Simulation summary

Task: estimate the HSE06 result for orthorhombic Cr3Au5 (Cmmm) (at 2 GPa) (remark: not the ground state).
Answer: calculated E_gap 0.0 eV